| crystal | symmetry | functional | result |
|---|---|---|---|
| Ir2CoMn | P63/mmc | r²SCAN | density ρ 15.34 g/cm³; ΔE vs. competing phases 138 meV per atom; energy of cohesion 5.66 eV per atom; DOS at the Fermi level 0.66 per eV per atom |
| GaNbWS5 | P3 | r2SCAN+rVV10 | density ρ 5.29 g/cm³; ΔE vs. competing phases 88 meV per atom; energy of cohesion 5.13 eV per atom; DOS at the Fermi level 0.19 per eV per atom |
| CoNaC | Cmce | r²SCAN | density ρ 3.70 g/cm³; ΔE vs. competing phases 318 meV per atom; energy of cohesion 4.15 eV per atom; DOS at the Fermi level 0.18 per eV per atom |
| MnSi2B2O8 | P-3 | r2SCAN+U | density ρ 3.33 g/cm³; ΔE vs. competing phases 27 meV per atom |
| NbTi2Zr | Pbcm | r²SCAN | density ρ 6.13 g/cm³; ΔE vs. competing phases 43 meV per atom; energy of cohesion 5.33 eV per atom; DOS at the Fermi level 1.10 per eV per atom |
| FeV(BO3)2 | P21/c | r2SCAN+U | density ρ 4.14 g/cm³; ΔE vs. competing phases 2 meV per atom |
| Nb2ZrO5 | C2/m | r²SCAN | density ρ 5.81 g/cm³; ΔE vs. competing phases 204 meV per atom; energy of cohesion 6.91 eV per atom |
| Na2HgGe | Cmcm | r2SCAN+rVV10 | density ρ 5.36 g/cm³; ΔE vs. competing phases 40 meV per atom; energy of cohesion 1.95 eV per atom; DOS at the Fermi level 0.09 per eV per atom |